Computed values

B6C6LiMgNa2 (Cm, monoclinic)
functional: r2SCAN
net moment: 0.00 μB/atom

CdF5InOZn (P21/c, monoclinic)
functional: r²SCAN+rVV10
bulk modulus: 71 GPa